Compound  Symmetry  Case  Method  Cauchy stress at 1% tensile strain [GPa]  Cauchy stress at 2.5% tensile strain [GPa]  Cauchy stress at 5% tensile strain [GPa]  Cauchy stress at 7.5% tensile strain [GPa]  Cauchy stress at 10% tensile strain [GPa]  Cauchy stress at 12.5% tensile strain [GPa]
boron nitride  F4̄3m  in tension along [110], other stresses relaxed  RPBE  8.27  19.7  36.1  49.6  60.3  68.5